DFT results

According to PBEsol on HSE06 geometries, a defect pair of oxygen-site chlorine and aluminum-site zinc in corundum (Al2O3) (charge +1, spin 1/2, about C1 symmetry, nucleus: O with 3 Al at 1.87 to 2.03 Å, with the most spin) has an isotropic ¹⁷O hyperfine coupling a of -27.1 MHz, an axial ¹⁷O hyperfine coupling b (A∥ = a + 2b) of -85.6 MHz, a quadrupole coupling eQVzz/h of ¹⁷O of -7.85 MHz and a net spin on the atom (in its Voronoi cell) of 0.552 electrons.

At the HSE06 level, a defect pair of hafnium-site magnesium and oxygen-site nitrogen in HfO2 (space group Pca21) (charge +2, spin 1/2, on the O site with 3 Hf at a mean 2.10 Å, about C1 symmetry, nucleus: O with 1 N at 1.34 Å, 1 Mg at 2.09 Å and 2 Hf at 2.39 to 2.83 Å, 1.34 Å from the atom with the most spin) (remark: the electron may be partly the host's own) shows an isotropic ¹⁷O hyperfine coupling a of -22.5 MHz, an axial ¹⁷O hyperfine coupling b (A∥ = a + 2b) of -36.6 MHz, a quadrupole coupling eQVzz/h of ¹⁷O of -12.4 MHz, a field-gradient asymmetry η of 0.39, a net spin on the atom (in its Voronoi cell) of 0.196 electrons and a net s spin on the atom (in its PAW sphere) of 0.004 electrons.

At the r2SCAN on HSE06 geometries level, a defect pair of zirconium-site magnesium and zirconium-site tantalum in baddeleyite (ZrO2) (charge -2, spin 1/2, about C1 symmetry, nucleus: O with 1 Ta at 2.02 Å and 2 Zr at 2.09 to 2.14 Å, 2.02 Å from the atom with the most spin) (remark: in a test radical the isotropic part was over 25% off the all-electron value) shows an isotropic ¹⁷O hyperfine coupling a of 0.37 MHz and an axial ¹⁷O hyperfine coupling b (A∥ = a + 2b) of -2.21 MHz.